a-Si3N4 with 4.3 NH2/nm² and 4.3 NH/nm², reaction [C6H5O]* + Ru(EtCp)2 → EtCp* + [C6H5O]Ru(EtCp) (Ru(EtCp)2 = bis(ethylcyclopentadienyl)ruthenium) at a full inhibitor layer of phenol (bound by phenol → C6H5O* + H*; 1.7 per nm²), 1.16 nm² cell, gas at 10 Pa / transition-state theory on ωB97M-V//r²SCAN+rVV10 (remark: not checked against measurements; from a constrained structure, not a true saddle; its edge-sharing tetrahedra may be unusually reactive; one patch of a glass that a learned potential made; the final products' energy is unknown; the slab has a lower form; with estimated vibrations) / log10 of the site-normalised net rate (s⁻¹) at 150 °C, parallel reactions not considered -58.1 / log10 of the site-normalised net rate (s⁻¹) at 250 °C, parallel reactions not considered -47.2 / log10 of the site-normalised net rate (s⁻¹) at 350 °C, parallel reactions not considered -39.9
clean Ru(0001) surface, reaction Ru(tmm)(CO)3 → Ru(tmm)(CO)2* + CO* (Ru(tmm)(CO)3 = tricarbonyl(trimethylenemethane)ruthenium) at a full inhibitor layer of butyl(dimethylamino)dimethylsilane (bound by SiMe2(nBu)(NMe2) → SiC8H20N* + ½ H2; 1.9 per nm²), less one molecule per cell,, 1.57 nm² cell, gas at 10 Pa / transition-state theory on rev-vdW-DF2//r²SCAN+rVV10 (remark: not checked against measurements; the product can fall back, so it assumes a further step that takes 1 s; with estimated vibrations) / log10 of the site-normalised net rate (s⁻¹) at 150 °C, parallel reactions not considered -1.1 / log10 of the site-normalised net rate (s⁻¹) at 250 °C, parallel reactions not considered -0.9 / log10 of the site-normalised net rate (s⁻¹) at 350 °C, parallel reactions not considered -0.8